DFT results

At the r²SCAN-D4/SMD//B3LYP-D4 level, the reaction of aqueous OH⁻ and N(CH₃)₄⁺ with Si(SiH₃)₂(OH)-H that breaks its Si-H bond (a cluster representing silicon) (associative alternative to the most favorable pathway found, 1 M etchant as a preformed complex, 3 added explicit waters) (remark: this method missed its lab check) shows a Gibbs energy barrier at 25 °C (largest rise from the reactants or any minimum reached first) of 56.4 kJ/mol.